DFT results

formula & space group & system & theory & result \\
\hline
In$_{2}$Ba$_{3}$O$_{5}$Cl$_{2}$ & I4/mmm, No. 139 & (0 0 1) surface plane, against: water & band alignment (HSE06, as a correction to r²SCAN) & energy difference E$_{C}$ − E(H⁺/H₂) at pH 7 (HSE06, vacuum scale) 0.75 eV; VBM offset below the O₂/H₂O redox level at pH 7 (HSE06) 0.94 eV; limiting driving force for water splitting at pH 7 (HSE06) 0.75 eV \\
rhombohedral NbKO$_{3}$ & R3m, No. 160 & - & PBE & calculated minimum vertical gap between the valence and conduction bands 3.40 eV \\
AlLiCs$_{2}$F$_{6}$ & R-3m, No. 166 & - & HISS & calculated bandgap energy E$_{g}$ from HISS 10.75 eV; calculated HISS minimum direct gap minus fundamental gap 0.06 eV \\
HfLu$_{2}$CaO$_{6}$ & Pmc2$_{1}$, No. 26 & treated as non-magnetic & r2SCAN & volume per atom 11.8 Å³ per atom \\
Ba2RuH4 & I4/mmm & - & r2SCAN & volume per atom 17.6 Å³ per atom \\
MnLaPO & P4/nmm, No. 129 & - & HSE06 & volume per atom 18.6 Å³ per atom \\
cubic perovskite CdCsBr$_{3}$ & - & - & HSEsol & magnetic moment 0.00 μB/atom \\
NaMgMnP$_{2}$O$_{8}$ & Cm, No. 8 & element: Na & r²SCAN+U & average sodium binding energy E$_{b}$ 3.68 eV/atom; average open-circuit voltage (OCV) for full sodium removal 3.68 V; ΔV/V$_{0}$ on Na insertion (V$_{0}$ = volume of the Na-free host) 14.4 %; decomposition energy after full sodium extraction (negative if stable) 24 meV atom⁻¹; average voltage for full Na extraction 3.68 V \\
Na2MgCo3O8 & C2/m & - & r²SCAN+U & volume per atom 11.0 Å³ per atom \\
tetragonal InTlSe$_{2}$ & I4/mcm, No. 140 & - & HSE06 & magnetic moment 0.00 μB/atom \\
ThAs$_{2}$O$_{7}$ & C2/c, No. 15 & - & PBE & E$_{form}$ -2.02 eV/atom \\
NiCuKO$_{3}$ & P4$_{1}$22, No. 91 & - & r2SCAN & calculated minimum vertical gap between the valence and conduction bands 0.53 eV \\